Mg3Sc2Ru [P4/mmm]
functional: AM05
cell volume per atom: 21 Å3/atom

Y2IrAuC [P4/mmm]
functional: r²SCAN
density of states within about 0.4 eV of the Fermi energy: 0.325 states/eV per atom